Calculated properties

When tetragonal ZrRu2PbO6 in P4/mmm is calculated with MACE-MPA-0 (machine-learned potential), the lowest zone-centre optic mode frequency (negative when imaginary) is -228.3 cm⁻¹.

We ran r²SCAN on a 2D sheet of zinc thioindate and found that its lowest zone-centre optic mode frequency (negative when imaginary) is 20.67 cm⁻¹.

We ran GGA-PBEsol on tetragonal lead zirconate titanate 50/50 in P4mm (-2.4% biaxial strain in the (001) plane) and found that its lowest zone-centre optic mode frequency (negative when imaginary) is 41.25 cm⁻¹.

We ran MACE-MPA-0 (machine-learned potential) on MgSnN2 in P3m1 (at 4 GPa) and found that its lowest zone-centre optic mode frequency (negative when imaginary) is 116.3 cm⁻¹.

When a 2D sheet of CuCa2O2Br2 is calculated with PET-OMAD-S (machine-learned potential), the lowest zone-centre optic mode frequency (negative when imaginary) is 55.67 cm⁻¹.

We ran EAM (force field) on cubic Cu6PtNi in Fm-3m and found that its lowest zone-centre optic mode frequency (negative when imaginary) is 94.76 cm⁻¹.

When cubic barium metatitanate in Pm-3m (+1% uniaxial strain along [110]) is calculated with r²SCAN, the lowest zone-centre optic mode frequency (negative when imaginary) is -246.3 cm⁻¹, the average ε∞ is 6.053 and the directionally averaged long-wavelength refractive index is 2.460. Experimentally, unstrained BaTiO3 (P4mm) has an electronic permittivity of 5.4. Experimentally, unstrained BaTiO3 (cubic perovskite, Pm-3m) has a refractive index of 2.4 (single crystal, paraelectric phase).

When B2NAs in P-4m2 (+0.5% biaxial strain in the (110) plane) is calculated with GGA-PBEsol, the lowest zone-centre optic mode frequency (negative when imaginary) is 305.3 cm⁻¹.